1T-SnSe2 (space group P-3m1) was studied in HSE06+D3, where its computed band gap equals 1.1 eV. Experimentally, it has a band gap of 1.0 eV (CdI2 type (C6), indirect).
La2OsI2 (space group R-3m) was studied in rev-vdW-DF2, where its density equals 6.96 g/cm³ and its energy above competing phases equals 206 meV/atom.